Computed values

According to PBEsol on HSE06 geometries, arsenic in an interstitial position in c-Si (charge 0, spin 1/2, about Cs symmetry, nucleus: As with 3 Si at 2.27 to 2.71 Å, part of the defect and with the most spin) (remark: the isotropic part lacks core polarization; in a test radical the isotropic part was over 25% off the all-electron value) has an isotropic part of the ⁷⁵As hyperfine interaction of 9.92 MHz and a ⁷⁵As dipolar hyperfine coupling A_dip (A∥ = A_iso + 2A_dip) of 102 MHz. According to hybrid DFT (HSE06), N on As's site next to a vacancy of Ga in zinc-blende GaAs (space group F-43m) (charge -2, spin 1/2, about C1 symmetry, nucleus: As with 4 Ga at 2.45 to 2.50 Å, 7.71 Å from the atom with the most spin) (remark: the isotropic part lacks core polarization; in a test radical the isotropic part was over 25% off the all-electron value) has an isotropic part of the ⁷⁵As hyperfine interaction of 19.5 MHz and a ⁷⁵As dipolar hyperfine coupling A_dip (A∥ = A_iso + 2A_dip) of 13.9 MHz. At the hybrid DFT (HSE06) level, arsenic substituting for silicon neighboring nitrogen substituting for oxygen in quartz (SiO₂) (space group P3₂21) (charge +1, spin 1/2, about C1 symmetry, nucleus: As with 3 O at 1.68 Å and 1 N at 1.76 Å, part of the defect, 1.76 Å from the atom with the most spin) (remark: the isotropic part lacks core polarization; in a test radical the isotropic part was over 25% off the all-electron value) shows an isotropic part of the ⁷⁵As hyperfine interaction of -123 MHz and a ⁷⁵As dipolar hyperfine coupling A_dip (A∥ = A_iso + 2A_dip) of -3.68 MHz.